First-principles data

HN(CH$_{3}$)$_{2}$(ads) → CH$_{3}$NHCH$_{2}$(ads) + H(ads) on Si-terminated CoSi$_{2}$(111) / rev-vdW-DF2 (remark: not checked against measurements) / reaction energy E$_{rxn}$, non-interacting separate adsorbates: 0.40 eV
HfSiO$_{4}$ with an amorphous structure, reaction Hf-O + NH3 → Hf-NH2 + H-O of one molecule with one Hf-O bond, one representative bond of length 2.11 Å between the attacked Hf (bound to 6 O) and the departing O (bound to 1 Si and 2 Hf, at 92° and 135° to the bond) / r²SCAN on r²SCAN+rVV10 geometries (remark: the same calculation in r2SCAN+rVV10 missed its lab check on reaction energies; a learned potential made the glass; other bonds change too; the search is unsure in glasses with a metal; the attacked bond doesn't fully break) / overall reaction energy from the free gas molecule and guest-free glass to the product (negative if downhill): 1.61 eV
elementary step TiBr$_{2}$(ads) + H(ads) → TiBr(ads) + HBr(ads) on the Al-terminated (110) surface of Al$_{3}$Ti / r²SCAN+rVV10//rev-vdW-DF2 (remark: this method puts whole depositions too far uphill; the program warned about an electronic state) / reaction energy E$_{rxn}$, non-interacting separate adsorbates: 2.05 eV
the reaction HBr* → Br* + H* on Al/Sc-terminated Al3Sc(111) / r²SCAN+rVV10//rev-vdW-DF2 (remark: not checked against measurements) / reaction energy E$_{rxn}$, non-interacting separate adsorbates: -2.02 eV
(111) facet of CaF$_{2}$, ligand transfer F* + Al(CH3)3 → CH3* + AlF(CH3)2, which hands CH3 to a top Ca atom (originally bonded to 7 F), simulation cell with a 1.52 nm² cross-section parallel to the surface / RPBE//r²SCAN+rVV10 (remark: not checked against measurements; the ligand ends on another atom) / net reaction energy including product desorption, relative to the separated reactants: 1.16 eV
Ru(0001) with a terrace Br coverage of 1.0 nm⁻², etch step *Ru + *Br → RuBr(g) (the Ru is an adatom, and takes Br from the terrace), simulation cell with a 1.01 nm² cross-section parallel to the surface / rev-vdW-DF2//r²SCAN+rVV10 (remark: not checked against measurements) / energy of reaction forming the adsorbed product, lowest-energy structure found: 0.21 eV
the reaction SiH2F* → SiH2* + F* on Si-terminated NiSi2(111) / optB88-vdW//rev-vdW-DF2 (remark: not checked against measurements) / reaction energy E$_{rxn}$, non-interacting separate adsorbates: -0.03 eV
Langmuir–Hinshelwood step Al(CH$_{3}$)$_{3}$* + WCl$_{5}$* → Al(CH$_{3}$)$_{3}$Cl* + WCl$_{4}$* on W(110) / RPBE//rev-vdW-DF2 (remark: this method puts whole depositions too far uphill; a bond is so stretched that an adsorbate may be little more than its pieces) / reaction energy E$_{rxn}$, non-interacting separate adsorbates: -0.83 eV
elementary step CH$_{3}$CH$_{2}$C(O)CHCHCHCH* + * → CH$_{3}$CH$_{2}$C(O)CHCHCCH* + H* on Mo(110) / rev-vdW-DF2 (remark: not checked against measurements) / reaction energy E$_{rxn}$, non-interacting separate adsorbates: -0.67 eV
the reaction cyclo[CH2CH2CH2CH2CH]* → cyclo[CH2CH2CH2CHCH]* + H* on Ir(211) / optB88-vdW//rev-vdW-DF2 (remark: not checked against measurements) / reaction energy E$_{rxn}$, non-interacting separate adsorbates: -0.90 eV
2×1 reconstruction of the clean Si(001) surface, reaction Si2H6(g) → Si2H5* + H* (dissociative adsorption; Si2H5 goes to the Ga atom and H to the Si atom) at the two atoms of one dimer (bare Si and bare Ga), cell cross-section 2.36 nm² parallel to the surface / r²SCAN+rVV10 (remark: not checked against measurements; one fragment hasn't reached its own site; other bonds change too) / energy of reaction, from isolated reactants to product: -0.75 eV
α-cristobalite SiO2(101) with 4.9 NH2 per nm², reaction N-H* + HfCl4 → N-HfCl3* + HCl, 1.63 nm² cell / r²SCAN+rVV10 (remark: not checked against measurements; the slab has a lower form; the surface is metastable, as it has a lower form) / reaction energy to the adsorbed products, relative to the separated reactants: -0.59 eV / energy of the separated products relative to the separated reactants: -0.28 eV / by-product desorption energy: 0.31 eV
loss of one I ligand from Al(CH$_{3}$CH(CH$_{3}$)O)I2* to form Al(CH$_{3}$CH(CH$_{3}$)O)I* + I* on γ-TiAl(110) (Al-terminated) / optB88-vdW//rev-vdW-DF2 (remark: this method puts whole depositions too far uphill) / reaction energy E$_{rxn}$, non-interacting separate adsorbates: 0.17 eV
non-crystalline TiO$_{2}$ with 4.1 surface OH groups per square nanometer, reaction [C6H6N]* + MoCl5 → Cl* + [C6H6N]MoCl4 at a full inhibitor layer of aniline (bound by aniline + OH* → C6H6N* + H2O; 2.7 per nm²), cell footprint 1.46 nm² / r²SCAN+rVV10 (remark: not checked against measurements; one patch of a glass that a learned potential made) / energy of the separated products relative to the separated reactants: -0.65 eV
non-crystalline Ta$_{2}$O$_{5}$ with 4.7 surface OH groups per square nanometer, reaction O-H* + MoO2Cl2 → O-MoO2Cl* + HCl at a full inhibitor layer of (dimethylamino)trimethylsilane (bound by SiMe3(NMe2) + H* → SiC3H9* + C2H7N; 3.9 per nm²), cell footprint 1.27 nm² / r²SCAN+rVV10 (remark: not checked against measurements; one patch of a glass that a learned potential made; the slab has a lower form) / energy of the separated products relative to the separated reactants: 1.13 eV
non-crystalline Al$_{2}$O$_{3}$ with 7.2 surface OH groups per square nanometer, reaction [C4H9O3P]H* + Hf(NMe2)4 → [C4H9O3P]Hf(NMe2)3* + HNMe2 (Hf(NMe2)4 = tetrakis(dimethylamido)hafnium) at a full inhibitor layer of butylphosphonic acid (bound by BuPO3H2 + OH* → PC4H10O3* + H2O; 5.4 per nm²), cell footprint 1.11 nm² / HSE06-D3(BJ)//r²SCAN+rVV10 (remark: not checked against measurements; a chelated product may be lower; a product has no bond to the surface, and might desorb; one patch of a glass that a learned potential made; other bonds change too; the reference layer relaxed to a lower form; the slab has a lower form) / reaction energy to the adsorbed products, relative to the separated reactants: -0.84 eV / energy of the separated products relative to the separated reactants: -0.20 eV
clean, unfunctionalized surface of amorphous HfO$_{2}$, reaction MoCl5 → MoCl4* + Cl* at a full inhibitor layer of aniline (bound by aniline → C6H6N* + H*; 1.7 per nm²), less one molecule per cell,, cell footprint 1.19 nm² / optB88-vdW//r²SCAN+rVV10 (remark: not checked against measurements; one patch of a glass that a learned potential made; the reference layer relaxed to a lower form) / reaction energy to the adsorbed products, relative to the separated reactants: -2.80 eV
reaction Rh(acac)(cod)* → Rh(cod)* + acac* on Rh(111), acac: acetylacetonate, cod: 1,5-cyclooctadiene / r²SCAN+rVV10//rev-vdW-DF2 (remark: this method puts whole depositions too far uphill; the slab's lower magnetic state isn't used) / reaction energy E$_{rxn}$, non-interacting separate adsorbates: 0.12 eV
TaF$_{5}$* + SiCl$_{3}$* → TaF$_{4}$* + SiCl$_{3}$F* on TaSi$_{2}$(10$\bar{1}$2) (Si termination) / r²SCAN+rVV10//rev-vdW-DF2 (remark: this method puts whole depositions too far uphill) / reaction energy E$_{rxn}$, non-interacting separate adsorbates: -0.02 eV
bare monoclinic ZrO2(-111), ligand transfer O* + Hhfac → O-H* + hfac*, which hands hfac to a top Zr atom (originally bonded to 6 O), 1.33 nm² cell / r²SCAN+rVV10 (remark: not checked against measurements) / reaction energy referenced to the separated reactants: -2.54 eV / reaction energy (from the separated reactants to the product, in the surface's lowest form found): -3.04 eV
porous organosilicate glass (SiCOH) with two methyl groups to three Si (modelled as Si27C18O45H54), reaction Si-CH3 + NH3 → Si-NH2 + CH4 of one molecule with one Si-CH3 bond, at one 1.84 Å bond picked for a low transition state, with the attacked Si bonded to 3 O and 1 C, and the leaving C to 3 H and 1 Si at angles of 109°, 112° and 112° to the bond / r²SCAN+rVV10 (remark: this method missed its lab check on reaction energies; the glass is a bond-switching model) / reaction energy (relative to the gas-phase molecule and pristine glass, by-product in the gas phase, negative if exothermic): -0.71 eV
CHCHCHCHCH(ads) → CHCHCHCCH(ads) + H(ads) on CoSi(100) with mixed Co/Si termination / RPBE//rev-vdW-DF2 (remark: not checked against measurements) / reaction energy E$_{rxn}$, non-interacting separate adsorbates: 0.82 eV
amorphous Si3N4 with 4.3 NH2 and 4.3 NH per nm², reaction C6H4N3* + H* → benzotriazole at a full inhibitor layer of benzotriazole (bound by benzotriazole + NH2* → C6H4N3* + NH3; 3.4 per nm²), 1.16 nm² cell / ωB97M-V//r²SCAN+rVV10 (remark: r2SCAN+rVV10 missed its lab check on layers' densities and losses; its edge-sharing tetrahedra may be unusually reactive; one patch of a glass that a learned potential made; the slab has a lower form) / ΔE$_{rxn}$ (adsorbed products): 3.38 eV / reaction energy after desorption of the gaseous product: 3.90 eV / by-product desorption energy: 0.53 eV
formation of CH$_{2}$C(O)CHCCH* and H* from adsorbed CH$_{2}$CCHC(CH$_{2}$)O on (010)-oriented ScSi with Sc/Si surface termination (Miller indices for c < a < b) / optB88-vdW//rev-vdW-DF2 (remark: not checked against measurements) / reaction energy E$_{rxn}$, non-interacting separate adsorbates: 0.06 eV
Si(100)-(2×1) surface with every surface dimer terminated by one H per atom, etch step (*Si)SiCl3 + Cl2(g) → *SiCl + SiCl4(g) (Cl2 breaking the last Si-Si back bond; once the site has reacted with 2 HCl), simulation cell with a 1.18 nm² cross-section parallel to the surface / rev-vdW-DF2//r²SCAN+rVV10 (remark: not checked against measurements; a ligand bridges two atoms, which the equation doesn't show; other bonds change too) / net reaction energy including product desorption, relative to the separated reactants: -1.10 eV
the reaction SiFCH3* → CH3* + SiF* on Si-terminated Mo3Si(110) / RPBE//rev-vdW-DF2 (remark: not checked against measurements) / reaction energy E$_{rxn}$, non-interacting separate adsorbates: 0.17 eV
the reaction AlH(CH3)F* → AlH(CH3)* + F* on Al/Ir-terminated IrAl(110) / optB88-vdW//rev-vdW-DF2 (remark: this method puts whole depositions too far uphill; a bond is so stretched that an adsorbate may be little more than its pieces) / reaction energy E$_{rxn}$, non-interacting separate adsorbates: 0.96 eV
TaBr$_{5}$* + AlH$_{3}$* → AlH$_{3}$Br* + TaBr$_{4}$* on Al$_{3}$Ta(110) (Al termination) / rev-vdW-DF2 (remark: this method puts whole depositions too far uphill) / reaction energy E$_{rxn}$, non-interacting separate adsorbates: -1.12 eV
clean (0001) facet of Co, reaction MoF6 → MoF5* + F*, cell footprint 0.84 nm² / r²SCAN+rVV10 (remark: not checked against measurements; other bonds change too) / adsorbed-product state energy with respect to the isolated reactants (with annealing of the surface): -2.36 eV
reaction TiI$_{2}$* + H* → TiI* + HI* on the N/Ti-terminated TiN(100) surface / rev-vdW-DF2 (remark: this method puts whole depositions too far uphill) / reaction energy E$_{rxn}$, non-interacting separate adsorbates: 2.41 eV
decomposition of adsorbed Ta(NH$_{3}$)I$_{5}$ to adsorbed Ta(NH$_{2}$)I$_{5}$ and adsorbed H on the nitrogen-terminated (10$\bar{1}$1) face of ε-TaN / rev-vdW-DF2 (remark: this method puts whole depositions too far uphill) / reaction energy E$_{rxn}$, non-interacting separate adsorbates: -1.02 eV
bare Pt(111), reaction Hf(NMe2)4 → C8H23HfN4* + H* (by C-H scission; Hf(NMe2)4 = tetrakis(dimethylamido)hafnium), 1.07 nm² cell / RPBE//r²SCAN+rVV10 (remark: not checked against measurements; its electronic state is in doubt) / reaction energy to the adsorbed products, relative to the separated reactants: 0.07 eV